DFT results

1. amorphous SiO2 surface bearing 4.1 OH groups per nm², reaction O-[C3H9Si]* + AlMe3 → O-AlMe2* + [C3H9Si]Me (AlMe3 = trimethylaluminium) at a full inhibitor layer of (dimethylamino)trimethylsilane (bound by SiMe3(NMe2) + H* → SiC3H9* + C2H7N; 2.8 per nm²), less one molecule per cell,, 1.45 nm² cell, gas at 10 Pa: transition-state theory on ωB97M-V//r²SCAN+rVV10 (remark: not checked against measurements; one patch of a glass that a learned potential made; the slab has a lower form; with estimated vibrations) log10 of the net turnover frequency in s⁻¹ at 150 °C, neglecting competing reactions -15.5, log10 of the net turnover frequency in s⁻¹ at 250 °C, neglecting competing reactions -12.9, log10 of the net turnover frequency in s⁻¹ at 350 °C, neglecting competing reactions -11.1
2. amorphous Al2O3 with 7.2 F per nm², reaction F* + RuO4 → RuO4F* (bound by one of its O in the place of that F), 1.11 nm² cell, gas at 10 Pa: transition-state theory on r²SCAN+rVV10 (remark: this method missed its lab check on sticking probabilities; one patch of a glass that a learned potential made; the product can fall back, so it assumes a further step that takes 1 s; the slab has a lower form) log10 of the net turnover frequency in s⁻¹ at 150 °C, neglecting competing reactions -11.0, log10 of the net turnover frequency in s⁻¹ at 250 °C, neglecting competing reactions -11.4, log10 of the net turnover frequency in s⁻¹ at 350 °C, neglecting competing reactions -11.6, log10 of the net turnover frequency in s⁻¹ at 450 °C, neglecting competing reactions -11.8
3. bare W(110) surface, reaction [C8H20NSi]* + Hf(NMe2)4 → NMe2* + [C8H20NSi]Hf(NMe2)3* (Hf(NMe2)4 = tetrakis(dimethylamido)hafnium) at a full inhibitor layer of butyl(dimethylamino)dimethylsilane (bound by SiMe2(nBu)(NMe2) → SiC8H20N* + ½ H2; 2.0 per nm²), less one molecule per cell,, 1.48 nm² cell, gas at 10 Pa: transition-state theory on r²SCAN+rVV10 (remark: not checked against measurements; an unconfirmed saddle; with estimated vibrations) log10 of the net turnover frequency in s⁻¹ at 150 °C, neglecting competing reactions -20.0, log10 of the net turnover frequency in s⁻¹ at 250 °C, neglecting competing reactions -17.5, log10 of the net turnover frequency in s⁻¹ at 350 °C, neglecting competing reactions -16.0
4. amorphous HfO2 surface bearing 6.7 OH groups per nm², reaction O-H* + Ru(EtCp)2 → O-Ru(EtCp)* + EtCpH (Ru(EtCp)2 = bis(ethylcyclopentadienyl)ruthenium), 1.19 nm² cell, gas at 10 Pa: transition-state theory on HSE06-D3(BJ)//r²SCAN+rVV10 (remark: r2SCAN+rVV10 missed its lab check on sticking probabilities; crowded by its periodic images; one patch of a glass that a learned potential made) log10 of the net turnover frequency in s⁻¹ at 150 °C, neglecting competing reactions -16.0, log10 of the net turnover frequency in s⁻¹ at 250 °C, neglecting competing reactions -10.6, log10 of the net turnover frequency in s⁻¹ at 350 °C, neglecting competing reactions -8.0, log10 of the net turnover frequency in s⁻¹ at 450 °C, neglecting competing reactions -7.1
5. bare Ru(0001) surface, reaction AlCl3 → AlCl2* + Cl* at a full inhibitor layer of aniline (bound by aniline → C6H6N* + ½ H2; 1.9 per nm²), 1.57 nm² cell, gas at 10 Pa: transition-state theory on optB88-vdW//r²SCAN+rVV10 (remark: not checked against measurements; an unconfirmed saddle; with estimated vibrations) log10 of the net turnover frequency in s⁻¹ at 150 °C, neglecting competing reactions 4.3, log10 of the net turnover frequency in s⁻¹ at 250 °C, neglecting competing reactions 4.3, log10 of the net turnover frequency in s⁻¹ at 350 °C, neglecting competing reactions 4.3
6. beta-Si3N4 (0001) with 6.0 OH and 6.0 NH groups per nm², reaction C3H9Si* + H2O → C3H10OSi + H* at a full inhibitor layer of (dimethylamino)trimethylsilane (bound by SiMe3(NMe2) + H* → SiC3H9* + C2H7N; 2.0 per nm²), 1.50 nm² cell, gas at 10 Pa: transition-state theory on r²SCAN+rVV10 (remark: this method missed its lab check on layers' densities and losses; the slab has a lower form) log10 of the net turnover frequency in s⁻¹ at 150 °C, neglecting competing reactions -12.8, log10 of the net turnover frequency in s⁻¹ at 250 °C, neglecting competing reactions -10.3, log10 of the net turnover frequency in s⁻¹ at 350 °C, neglecting competing reactions -8.6, log10 of the net turnover frequency in s⁻¹ at 450 °C, neglecting competing reactions -7.3